Computed values

We ran r²SCAN on Ta3CoPd2Ge3 (#38) and found that its density of states within about 0.2 eV of the Fermi energy is 0.671 states/eV per atom.
We ran SCAN+rVV10 on Y4Au3Zn (#123) and found that its density of states within about 0.2 eV of the Fermi energy is 0.507 states/eV per atom.